formula, symmetry, case, theory, remark, result
LaGe₂TaO₈, "I4̄, tetragonal", "substitutional Ba impurity at the La site (Ba_{La}), on 1 of 4 sublattice sites", HISS, -, cell spin magnetic moment 1 μ_B; max. atomic spin moment ms 0.240 μ_B
barium disilicide, "P4₃32, cubic", "substitutional Zr impurity at the Ba site (Zr_{Ba}), on 1 of 8 sublattice sites", DFT (r2SCAN), -, cell spin magnetic moment 2.002 μ_B; max. atomic spin moment ms 0.858 μ_B
ordered Mg₀.₅Zn₀.₅S₀.₅Se₀.₅, "Cm, monoclinic", "substitutional Cu impurity at the Zn site (Cu_{Zn}) (site 1 of 3), on 1 of 9 sublattice sites", vdW-DF2, -, cell spin magnetic moment 0.989 μ_B; max. atomic spin moment ms 0.282 μ_B
Zr₂TiS₃Se₃, -, "substitutional Ta impurity at the Zr site (Ta_{Zr}) (next to 3 S and 3 Se) in a sheet, on 1 of 6 sublattice sites", TM, -, cell spin magnetic moment 1 μ_B; max. atomic spin moment ms 0.186 μ_B
magnesium metasilicate ilmenite, -, "substitutional Ga impurity at the Si site (Ga_{Si}), on 1 of 8 sublattice sites", DFT (r2SCAN), -, cell spin magnetic moment 1 μ_B; max. atomic spin moment ms 0.098 μ_B
ilmenite-type nickel titanate, -, "substitutional P impurity at the O site (P_{O}), on 1 of 24 sublattice sites", N12, "not the ground state; doubtful: the moment doesn't fit the electron count, so bands are partly filled on this k-mesh", cell spin magnetic moment 14.78 μ_B; max. atomic spin moment ms 1.467 μ_B
ordered In₀.₂Al₀.₈N, "Imm2, orthorhombic", "neutral vacancy on the N sublattice (V_{N}) (next to 2 Al and 2 In), supercell of 50 atoms", r2SCAN+D3(BJ)-ATM, -, cell spin magnetic moment 1 μ_B; max. atomic spin moment ms 0.046 μ_B
zirconium disulfide, "P6₃mc, hexagonal", "substitutional As impurity at the S site (As_{S}) (site 1 of 2), on 1 of 16 sublattice sites", r2SCAN+D3(BJ), "doubtful: the moment doesn't fit the electron count, so bands are partly filled on this k-mesh", cell spin magnetic moment 0.556 μ_B; max. atomic spin moment ms 0.198 μ_B
AgCuFe₂O₄, "P6̄m2, hexagonal", "neutral Ag-on-Fe antisite defect (Ag_{Fe}), supercell of 32 atoms", DFT (r2SCAN), "doubtful: the moment doesn't fit the electron count, so bands are partly filled on this k-mesh", cell spin magnetic moment 34.67 μ_B; max. atomic spin moment ms 4.048 μ_B
CuInSiO₄, "Imma, orthorhombic", "substitutional Al impurity at the Si site (Al_{Si}), on 1 of 6 sublattice sites", DFT (PBEsol), -, cell spin magnetic moment 0.927 μ_B; max. atomic spin moment ms 0.195 μ_B
PdZnF₄, "I4̄, tetragonal", "neutral native F interstitial (Fᵢ), supercell of 24 atoms", DFT (PBEsol), -, cell spin magnetic moment 1 μ_B; max. atomic spin moment ms 0.277 μ_B
ordered Ba₀.₂₅Sr₀.₇₅O, "Pm3̄m, cubic", "substitutional As impurity at the O site (As_{O}) (next to 6 Sr), on 1 of 16 sublattice sites", DFT (PBEsol), -, cell spin magnetic moment 1 μ_B
molybdenum triiodide, "Pmmn, orthorhombic", "neutral native Mo interstitial (Moᵢ), supercell of 32 atoms", rVV10, -, cell spin magnetic moment 0.000 μ_B; max. atomic spin moment ms 1.899 μ_B
Sc2PbHfO6, R3, "Mn substituting for Sc (site 2 of 2), 1 in 8", DFT (PBEsol), -, cell spin magnetic moment 4 μ_B; max. atomic spin moment ms 3.335 μ_B
ordered Zr₀.₅Ti₀.₅GeO₄, "P2, monoclinic", "substitutional Al impurity at the Ge site (Al_{Ge}) (site 1 of 2), on 1 of 4 sublattice sites", TM, -, cell spin magnetic moment 0.998 μ_B; max. atomic spin moment ms 0.100 μ_B
LiCaCl₃, "R3c, rhombohedral", "neutral vacancy on the Ca sublattice (V_{Ca}), supercell of 40 atoms", DFT (PBEsol), -, cell spin magnetic moment 2 μ_B; max. atomic spin moment ms 0.225 μ_B
ordered In₀.₂Ga₀.₂Al₀.₆P, "Cm, monoclinic", "neutral vacancy on the P sublattice (V_{P}) (site 4 of 5), supercell of 30 atoms", DFT-LDA, doubtful, cell spin magnetic moment 0.010 μ_B; max. atomic spin moment ms 0.001 μ_B
LiNi2IO6, R3, "neutral O vacancy (4-fold site), 40-atom cell", DFT (PBEsol), -, cell spin magnetic moment 0.000 μ_B; max. atomic spin moment ms 1.280 μ_B
Ga₂Al₅N₇, "R3m, rhombohedral", "substitutional C impurity at the N site (C_{N}) (site 1 of 7), 14.3% C doping", WC, doubtful, cell spin magnetic moment 0.212 μ_B; max. atomic spin moment ms 0.145 μ_B
Mg2SiO4, P-3m1, "Be substituting for Si, 1 in 6", hybrid DFT (HSE06), -, cell spin magnetic moment 2 μ_B
elpasolite Rb₂NaErF₆, -, "substitutional Cd impurity at the Na site (Cd_{Na}), on 1 of 4 sublattice sites", mTASK, "doubtful: the run may have ended in a false, metastable or unconverged electronic or spin state", cell spin magnetic moment 11 μ_B; max. atomic spin moment ms 2.639 μ_B
Ruddlesden-Popper K₃Ni₂F₇, -, "substitutional Sr impurity at the K site (Sr_{K}) (9-fold site), on 1 of 6 sublattice sites", DFT (PBEsol), not the ground state, cell spin magnetic moment 7 μ_B; max. atomic spin moment ms 1.558 μ_B
lithium yttrium tungstate, "P2/c, monoclinic", "neutral W-on-Y antisite defect (W_{Y}), supercell of 48 atoms", AK13, -, cell spin magnetic moment 2.998 μ_B; max. atomic spin moment ms 2.258 μ_B
SrBi2O6, P-31m, "Al substituting for Bi, 1 in 6", DFT (PBEsol), -, cell spin magnetic moment 2 μ_B; max. atomic spin moment ms 0.271 μ_B